Computed values

Sc7BiO4S8 (space group I4mm) by DFT-LDA (remark: doubtful: it includes the strain energy of another functional's geometry) -> Bi₂OS₂–Sc₂OS₂ mixing energy (P4/nmm endmembers as reference) 50.03 meV/atom